crystal  system  functional  remark  result
aqueous Ge-Si scission with F⁻ as the etching species (GeH(SiH3)(OH)-SiH3 cluster for SiGe)  adduct-free direct pathway, 1 M etchant, 3 added explicit waters  ωB97M-V/SMD//B3LYP-D4  this method missed its lab check; no saddle was found, so a constrained structure stands in for it  electronic energy of the first transition state relative to the separated reactants (Ge-F forms and Ge-Si breaks) 74.1 kJ/mol
the aqueous cleavage of the Si-Si bond of SiF3-Si(SiH3)3 (a cluster model of silicon) by OH⁻  3 further explicit waters, etchant at 1 mol/L, associative path  ωB97M-V/SMD//B3LYP-D4  this method missed its lab check; no saddle was found, so a constrained structure stands in for it  electronic energy of the first transition state (Si–O bond formation with hydrogen transfer) with respect to the isolated reactants -28.1 kJ/mol
aqueous cleavage of the Si-O bond of Si(OH)2-O in the ring Si(OH)2O(Si(OH)2O) (a cluster model of strained SiO2) by H3PO4  3 extra explicit H2O, [etchant] = 1 M, associative pathway  ωB97M-V/SMD//B3LYP-D4  this method missed its lab check; a structure keeps a stray imaginary mode  electronic energy of transition state 1 (silicon–oxygen bond formation) referenced to the infinitely separated reactants -43.1 kJ/mol
hafnium silicate model compound Si(OH)3-OHf(OH)3 undergoing Si–O cleavage by HF combined with H3O⁺ in aqueous medium  microsolvated by 3 additional H2O, c(preassociated etchant) = 1 mol/L, associative path  ωB97M-V/SMD//B3LYP-D4  this method missed its lab check; a structure keeps a stray imaginary mode; includes the metal's uptake of water; the metal may hold too few waters; forms with a further bridge, which can be much lower, were left out  electronic energy of the first transition state (Si–F bond formation with hydrogen transfer) with respect to the isolated reactants -151.3 kJ/mol